Crystal  Space group  Functional  Magnetization M [μB/atom]
KBi$_2$ScTiOs$_2$O$_{12}$  R3  HSE06 hybrid DFT  0.00